We ran r2SCAN+rVV10 on a Be atom occupying an Al lattice site in AlSb [F-43m, no. 216] and found that its Bader charge of the Be atom (defect charge -1) is 1.48 e.

When one NO molecule in phosphosilicate glass with one P to eight Si (modelled as Si32P4O74) (at one cell's bottleneck, in a ring of 7 Si, 2 P and 9 O atoms, centred 1.5 Å from the nearest atom of the undisturbed glass, closest contact N to O 2.16 Å) is calculated with rev-vdW-DF2 on r2SCAN+rVV10 geometries (remark: not checked against measurements; the glass is a bond-switching model; the search can miss sites where the gas takes an electron or reacts), the barrier to permeation (highest point of the easiest path through the glass, relative to the free gas) is 0.87 eV and the barrier to diffusion (highest point of the easiest path through the glass, relative to the lowest site) is 1.13 eV.

We ran HSE06 + one-dimensional multiphonon theory on a P atom occupying a Hf lattice site in monoclinic HfO2 [P2_1/c, no. 14] (net spin 0 μB at charge +1 and 1 μB at charge 0, in a metastable form at charge +1) (remark: one charge is never the lowest (negative U); the carrier changes its orbital on the way; one vibration describes it poorly; the host also self-traps holes; such values missed their lab check badly, and real capture can be far faster) and found that its direct multiphonon capture cross-section at 300 K (hole capture at charge 0) is 7.4e-18 cm², its direct multiphonon capture cross-section at 150 K (hole capture at charge 0) is 5.9e-18 cm², its direct multiphonon capture cross-section at 450 K (hole capture at charge 0) is 1.1e-17 cm², its direct multiphonon capture coefficient at 300 K (hole capture at charge 0) is 4.9e-11 cm³/s and its activation energy of the capture cross-section near 300 K (hole capture at charge 0) is 0.02 eV.

We ran CCSD(T)//ωB97X-D3(BJ) on the gas-phase dissociative ionization e⁻ + HfH2Cl2 → HfH2Cl + Cl⁺ + 2 e⁻ (remark: not checked against measurements) and found that its thermochemical threshold energy at 0 K is 18.41 eV.

When a Hf atom occupying a Ti lattice site in Pb2ZrTiO6 [R3m, no. 160] is calculated with r²SCAN, the unpaired electrons (charge +1) is 1 and the unpaired electrons (charge 0) is 0.0.

When gaseous Sb(SH) (name: (sulfanyl)antimony) is calculated with ωB97M-V without VV10//ωB97X-D3(BJ), the dipole moment is 1.22 D.

We ran r²SCAN on an In atom (bonded to 5 O; 3.20 Å from the defect) at an O vacancy (charge 0; the missing O was bonded to 1 In and 2 Ga; nearest metals Ga at 1.5 Å, Ga at 1.7 Å, In at 2.4 Å, In at 3.2 Å and Ga at 3.6 Å) in amorphous InGaZnO4 generated with a cooling rate of 3 K/ps (remark: such values missed their lab check, which had only other elements; a learned potential made the glass) and found that its quadrupole coupling C_Q of ¹¹⁵In is -171 MHz and its field-gradient asymmetry η is 0.77.

When gaseous InHBr2 is calculated with PBE0-D3(BJ), the In-H distance (centre to ligand) is 1.700 Å, the In-Br distance (centre to ligand) is 2.452 Å, the intrinsic atomic orbital charge on the central In is 0.77 e and the Bader charge on the central In is 1.31 e.